Crystal	Symmetry	Functional	Result
NaInThCl6	P-31c	r²SCAN+rVV10	mean Bader atomic volume of sodium 9.1 Å³; mean Bader atomic volume of indium 31.4 Å³; mean Bader atomic volume of thorium 20.2 Å³; mean Bader atomic volume of chlorine 36.2 Å³
hexagonal Ca1 Cu3 Pt2	P6/mmm	r2SCAN meta-GGA	mean Bader atomic volume of calcium 12.9 Å³; mean Bader atomic volume of platinum 20.5 Å³; mean Bader atomic volume of copper 14.1 Å³
orthorhombic Cs2 Hf1 Te3	Cmcm	r²SCAN+rVV10	mean Bader atomic volume of cesium 41.8 Å³; mean Bader atomic volume of hafnium 16.7 Å³; mean Bader atomic volume of tellurium 54.1 Å³
rhombohedral Pt2 Rb1 Te3	R-3m	r²SCAN+rVV10	mean Bader atomic volume of rubidium 28.6 Å³; mean Bader atomic volume of platinum 24.1 Å³; mean Bader atomic volume of tellurium 35.7 Å³
AcPaPt2Ge2	P-3m1	r2SCAN meta-GGA	mean Bader atomic volume of actinium 25.0 Å³; mean Bader atomic volume of protactinium 19.8 Å³; mean Bader atomic volume of platinum 24.9 Å³; mean Bader atomic volume of germanium 19.5 Å³
monoclinic Bi1 S4 Sc1 Tl2	P2/m	r²SCAN+rVV10	mean Bader atomic volume of thallium 28.7 Å³; mean Bader atomic volume of bismuth 21.2 Å³; mean Bader atomic volume of scandium 10.6 Å³; mean Bader atomic volume of sulfur 27.5 Å³
triclinic C₅H₉NO₃S	P-1	r²SCAN+rVV10	mean Bader atomic volume of carbon 8.2 Å³; mean Bader atomic volume of hydrogen 5.9 Å³; mean Bader atomic volume of oxygen 15.3 Å³; mean Bader atomic volume of nitrogen 12.0 Å³; mean Bader atomic volume of sulfur 24.2 Å³
cubic Au2 B1 Pd6	Fm-3m	r2SCAN meta-GGA	mean Bader atomic volume of palladium 15.2 Å³; mean Bader atomic volume of gold 18.2 Å³; mean Bader atomic volume of boron 5.4 Å³
AgAl	Pmmn	r2SCAN meta-GGA	mean Bader atomic volume of silver 20.1 Å³; mean Bader atomic volume of aluminum 12.6 Å³
trigonal Cr1 O6 Pu1 Tl1	P-31c	r²SCAN+U	mean Bader atomic volume of thallium 15.8 Å³; mean Bader atomic volume of chromium 7.5 Å³; mean Bader atomic volume of plutonium 14.1 Å³; mean Bader atomic volume of oxygen 12.9 Å³
Mn3Cr2Ti(PO4)6	P1	r²SCAN+U	mean Bader atomic volume of manganese 8.5 Å³; mean Bader atomic volume of chromium 8.8 Å³; mean Bader atomic volume of titanium 6.8 Å³; mean Bader atomic volume of phosphorus 2.8 Å³; mean Bader atomic volume of oxygen 14.8 Å³
hexagonal Ag1 Pb1 Tm1	P-62m	r2SCAN meta-GGA	mean Bader atomic volume of thulium 17.9 Å³; mean Bader atomic volume of silver 22.6 Å³; mean Bader atomic volume of lead 30.9 Å³
monoclinic La2 Mg2 Ru1	C2/c	r2SCAN meta-GGA	mean Bader atomic volume of lanthanum 29.0 Å³; mean Bader atomic volume of magnesium 16.7 Å³; mean Bader atomic volume of ruthenium 41.6 Å³
orthorhombic Ru1 Sb1 Y1	Pnma	r2SCAN meta-GGA	mean Bader atomic volume of yttrium 15.6 Å³; mean Bader atomic volume of ruthenium 22.4 Å³; mean Bader atomic volume of antimony 25.3 Å³
CsRb3K4I8	R-3m	r²SCAN+rVV10	mean Bader atomic volume of cesium 40.4 Å³; mean Bader atomic volume of rubidium 31.0 Å³; mean Bader atomic volume of potassium 23.3 Å³; mean Bader atomic volume of iodine 63.9 Å³
tetragonal Ca3 Pd4 Zr1	P4/mmm	r2SCAN meta-GGA	mean Bader atomic volume of calcium 13.7 Å³; mean Bader atomic volume of zirconium 14.2 Å³; mean Bader atomic volume of palladium 28.1 Å³
hexagonal Pd1 Sc2 Si3	P6/mmm	r2SCAN meta-GGA	mean Bader atomic volume of scandium 11.4 Å³; mean Bader atomic volume of palladium 23.0 Å³; mean Bader atomic volume of silicon 19.1 Å³
GaTaOBr4	C2	r²SCAN+rVV10	mean Bader atomic volume of gallium 22.6 Å³; mean Bader atomic volume of tantalum 11.1 Å³; mean Bader atomic volume of oxygen 14.3 Å³; mean Bader atomic volume of bromine 33.2 Å³
hexagonal Ag1 Sb1 Sr1	P6₃/mmc	r²SCAN+rVV10	mean Bader atomic volume of strontium 20.1 Å³; mean Bader atomic volume of silver 25.8 Å³; mean Bader atomic volume of antimony 38.2 Å³
Rb2PtI4Br2	I4/mmm	r²SCAN+rVV10	mean Bader atomic volume of rubidium 29.2 Å³; mean Bader atomic volume of platinum 17.6 Å³; mean Bader atomic volume of iodine 44.3 Å³; mean Bader atomic volume of bromine 36.5 Å³
monoclinic Ag7 Ga3	C2/m	r2SCAN meta-GGA	mean Bader atomic volume of silver 17.5 Å³; mean Bader atomic volume of gallium 15.6 Å³
monoclinic Eu2 F8 Ti1	C2/m	r2SCAN meta-GGA	mean Bader atomic volume of europium 16.3 Å³; mean Bader atomic volume of titanium 7.7 Å³; mean Bader atomic volume of fluorine 15.1 Å³
monoclinic Na3 Np1 S6 Ti2	C2/m	r2SCAN meta-GGA	mean Bader atomic volume of sodium 9.1 Å³; mean Bader atomic volume of neptunium 19.7 Å³; mean Bader atomic volume of titanium 10.2 Å³; mean Bader atomic volume of sulfur 29.2 Å³
Cs2Sn2O3	Pnma	r²SCAN+rVV10	mean Bader atomic volume of cesium 37.6 Å³; mean Bader atomic volume of tin 29.6 Å³; mean Bader atomic volume of oxygen 16.3 Å³